Computed values

Calculations on a sulfur substitutional on oxygen in α-lead(II) oxide (P4/nmm) (optimal growth conditions for forming the defect) with r2SCAN+rVV10 with HSE06 band edges (remark: further charges may be stable) yield a formation energy with Fermi level in mid gap of 1.51 eV.
With r2SCAN meta-GGA, we obtain for the (001) surface plane of Co2La3B2N3 (I4/mmm) (terminated by N over La and, on the other side, terminated by LaN over N) a mean surface energy of 0.82 J/m² and a mean tensile surface stress averaged over directions of 2.6 N/m.
Calculations on an aluminum substitutional on zinc in ZnCdHg2S4 (I-42m) with HSE06 hybrid DFT yield a transition level above valence band (+1/0) of 1.37 eV and a transition level below conduction band (+1/0) of 0.00 eV.
Calculations on the (100) surface plane of strontium tellurite (P2_1/c) (terminated by O over Te) with r2SCAN meta-GGA yield an outer atoms move out from slab middle (O) of -0.18 Å.
Calculations on a fluorine substitutional on oxygen in MgBa2B6O12 (R-3) (18f site at (0.01, 0.77, 0.08), most favorable growth conditions for the defect) with r2SCAN with HSE06 band edges yield a formation energy with Fermi level in mid gap of 1.23 eV.
Calculations on Al on Sn's site in Lu2Sn2O7 (Fd-3m) with r2SCAN with HSE06 band edges (remark: further charges may be stable) yield a zero phonon line (electron capture at charge 0) of 3.46 eV, a relaxation energy (electron capture at charge 0) of 1.21 eV, a mean phonon energy (electron capture at charge 0) of 52 meV, a lower bound on the Huang Rhys factor (electron capture at charge 0) of 23.2, a classical barrier to nonradiative capture (electron capture at charge 0) of 1.04 eV and an emission peak if radiative (electron capture at charge 0) of 2.24 eV.
With HSE06 hybrid DFT, we obtain for a pair made of a substitutional sulfur impurity and a substitutional nitrogen impurity in silicon a binding energy (positive if they attract) (Fermi level at the valence band's top) of 1.72 eV, a binding energy (positive if they attract) (Fermi level at mid-gap) of 2.73 eV, a binding energy (positive if they attract) (Fermi level at the conduction band's bottom) of 2.36 eV and a binding energy (positive if they attract) (between neutral defects) of 2.58 eV.
With r2SCAN with HSE06 band edges, we obtain for a tin substitutional on indium in calcite-type indium borate (remark: further charges may be stable) a unpaired electrons (charge +1) of 0.00 and a unpaired electrons (charge 0) of 1.
With r2SCAN+rVV10, we obtain for the (010) surface plane of SnAg2TeS2 (Imm2) (terminated by Ag over S, from the bulk band edges) an electron affinity of 4.96 eV.
With r2SCAN meta-GGA, we obtain for the (001) surface plane of Zn11Gd3 (Immm) (terminated by Gd over 2 Zn) a work function of 3.31 eV.
With r2SCAN+U, we obtain for the (210) surface plane of CoSb2O4 (P4_2/m) (terminated by SbO2 over SbO2, SbO (out of SbO2), O, Co2Sb2, O, O, 2 O (out of SbO2), 2 O (out of SbO2), Sb (out of SbO2) and 2 Co, from the bulk band edges) an electron affinity of 4.08 eV.
Calculations on N on Te's site in SrLaSbTe (R3m) (in the growth that favours it most) with r2SCAN+rVV10 with HSE06 band edges yield a formation energy with Fermi level at valence band top (charge 0) of 1.89 eV and a formation energy with Fermi level at valence band top (charge -1) of 1.92 eV.